DFT results

clean (111) surface of iridium, Hf atom (in HfI3; bonded to 3 I, and to 3 Ir of the surface) of reacted HfI4 (split into HfI3 (on Ir) and I (on Ir)), at a coverage of 0.98/nm² / PBEsol ΔSCF on r2SCAN+rVV10 geometries (remark: not checked against measurements; other products may be lower; less sure for a transition metal in a compound) / Hf 4f7/2 BE shift from Hf with 4 bonded I neighbors in HfI4 vapor (WF of the adsorbate-free surface added) -2.06 eV